Calculated properties

α-alumina, Al-site C adjacent to Al-site C, charge -4, C1 symmetry, local vibrational mode: the 2nd highest of 5, shared by the defect's C and C | RPBE at r2SCAN's lattice (remark: its lab check passed, but had no case like this) | harmonic wavenumber ν̃ 1372 1/cm
single hydrogen atom at an oxygen vacancy site in amorphous In-Ga-Zn oxide, cation ratio In:Ga:Zn = 1:4:1, site-averaged value | HSE06 (relaxed in HSE06) (remark: a learned potential made the glass; not checked against measurements; leaves out levels buried in the valence band, so may be too shallow; some of its traps are shallow in r2SCAN, and may ionise in a larger cell) | EKS − E_CBM for the filled defect level, q = -1 -1.28 eV
amorphous In-Ga-Zn-O (In:Ga:Zn = 1:3:6), O vacancy (charge +1; the missing O was bonded to 4 Zn; nearest metals Zn at 1.8 Å, Zn at 2.1 Å, Zn at 2.7 Å, Zn at 2.8 Å and Ga at 3.5 Å) | HSE06 on r2SCAN geometries (remark: not checked against measurements; a learned potential made the glass; this form is never the stable one in HSE06) | second-moment width √M2 of the full In, Ga and H ESR hyperfine envelope 11.6 mT | rms EPR linewidth ΔB_rms (whole pattern, In, Ga and H hyperfine structure, top-contributing nucleus left out) 4.9 mT | normalized participation ratio of the spin density (~150-atom cell) 0.044
the aqueous conversion of [B(H3SiO4)(OH)3]⁻ (tetrahedral, singlet, ligand bound by 1 O, protonated at O ×3) to [B(H2SiO4)(OH)2]⁻ (trigonal planar, singlet, ligand bound by 1 O, protonated at O ×2), balanced by liquid water; ligand, in any protonation state: silicate | PBE0-D3(BJ)/SMD//B3LYP-D4 with no outer waters (remark: not checked against measurements) | ΔG°(25 °C) 1.3 kJ/mol
Cl on Se's site beside Cl on Se's site in the same plane in free-standing monolayer 2H-WSe2 | dielectric-dependent range-separated hybrid r2SCAN (remark: such values missed their lab check) | transition level ε(+2/+1) measured from the VBM 0.61 eV | transition level ε(+2/+1) measured down from the CBM 1.96 eV | vacuum-referenced (+2/+1) charge transition level -5.15 eV | transition level ε(+1/0) measured from the VBM 1.41 eV | transition level ε(+1/0) measured down from the CBM 1.17 eV | vacuum-referenced (+1/0) charge transition level -4.36 eV
interstitial F at the coincidence interface of B20 CoSi(001) with Ta-terminated WC-type TaN(0001), one impurity atom per 1.54 nm², near-coincidence match of 8:21 surface cells, in-plane rotation 0°, misfit accommodated by straining TaN -0.5% and -1.5% | RPBE (remark: the same calculation in r2SCAN missed its lab check; an idealized interface, with no sites tried inside the TaN; the interface was relaxed in a higher electronic state; the host has moments that may be an artifact; the conductor would break within itself first) | effect of solute on work of separation, per solute atom, Rice-Wang (positive = cohesion-enhancing, negative = embrittling), TaN-side fracture surface carrying the solute -3.34 eV
CHCC on the (211) surface of iridium | rev-vdW-DF2 | sum of net atomic Bader charges over the adsorbate -0.58 e | ΔΦ_ads at an area of 1.09 nm² per adsorbate -0.33 eV | highest unscaled harmonic adsorbate frequency ω_max 3121 1/cm
one Re atom on a free-standing graphene membrane from which one C atom has been removed | r2SCAN+rVV10 (remark: this method missed its lab check) | energy change on moving one Re atom from the bulk to its most stable site -0.17 eV | ETS for penetration vs. bulk Re 3.50 eV | energy relative to an adatom on the pristine sheet at its deepest site -7.97 eV | energy of the penetration transition state referenced to the adatom on the pristine sheet -4.29 eV
amorphous InGaZnO4 of low density (5.24 g/cm³), Zn atom (bonded to 4 O at 1.91 to 2.02 Å) (the higher in coupling of 2 such), defect-free, quenched sample 7 | r2SCAN meta-GGA (remark: such values missed their lab check; a learned potential made the glass) | QCC C_Q for Zn-67 15.3 MHz | asymmetry parameter of the nuclear quadrupole interaction 0.74
α-cristobalite SiO2(101) with 4.9 single silanols per nm², etch step (*O)2SiF2 + H2S(g) → (*O)SiF2(SH) + *OH (H2S breaking the Si-O back bond; once the site has reacted with 1 HF), 1.63 nm² cell | HSE06-D3(BJ)//r2SCAN+rVV10 with a CCSD(T) cluster correction (remark: not checked against measurements) | energy of adsorption before reaction (negative = favourable) -0.50 eV | energy of reaction (infinitely separated reactants to product) 0.57 eV
the aqueous equilibrium [NiF2(H2O)4] ⇌ [NiF2(OH)(H2O)3]⁻ + H⁺ | ωB97M-V/SMD//B3LYP-D4 with 12 explicit outer waters (remark: this method missed its lab check; the method's mean absolute error on like measurements is 1.6 log units) | acid dissociation exponent at 25 °C 10.6 | ΔrG° at 25 °C 60.5 kJ/mol
gaseous SiF2ClBr, name: bromochlorodifluorosilane | B2GP-PLYP-D3(BJ)//ωB97X-D3(BJ) | ionization energy without geometry relaxation 11.73 eV | adiabatic ionization energy 11.29 eV